Computed values

According to DFT-r2SCAN, Be6 N1 P3 in P1 has a net spin moment of 0.00 Bohr magnetons per atom. According to DFT-r2SCAN, Pt1 Se2 Sr1 in P2_1/c has a volume of 26.0 Å^3/atom. At the DFT-r2SCAN level, Al1 Au4 Sc2 Zn1 in Pmma shows a shear modulus G of 55.6 GPa and an E of 146 GPa. At the DFT-HSE06 level, K3CuSb2 in P21/c shows a calculated band gap of 1.20 eV. According to r2SCAN+U, Ni1 O5 Si2 in Pbcn has a density ρ of 3.68 g/cm3 and a formation energy with respect to competing phases of 71 meV/atom. At the DFT-r2SCAN level, Gd4 O5 in C2 shows a site magnetic moment (max.) of 7.02 Bohr magnetons, a Js of 2.24 T, an absolute DOS spin polarization at EF of 57 % and an energetic preference for ferromagnetism over the lowest-lying alternative ordering of 4 meV per magnetic atom. At the r2SCAN+rVV10 level, Bi1 Ir1 Se5 Y1 in P-1 shows a volume of 26.6 Å^3/atom. At the r2SCAN+U level, Ba1 Ni1 O4 Y1 in P2_12_12_1 shows a site magnetic moment (max.) of 1.81 Bohr magnetons, a Js of 0.00 T and an energetic preference for ferromagnetism over the lowest-lying alternative ordering of -99 meV per magnetic atom.